Simulation summary

DFT-HSE06 run on wurtzite AlN, Ir substitutional on Al (Ir(Al)), charge -1, spin 3/2, about C3v symmetry, nucleus: Al with 4 N at 1.84 to 1.91 Å, 3.01 Å from the atom with the most spin, mean of 3 alike finished: quadrupole coupling eQVzz/h of ²⁷Al = -4.61 MHz, field-gradient asymmetry η = 0.76, net spin on the atom (in its Voronoi cell) = 0.013 electrons, net s spin on the atom (in its PAW sphere) = 0.001 electrons, net p spin on the atom (in its PAW sphere) = 0.002 electrons, net d spin on the atom (in its PAW sphere) = 0.003 electrons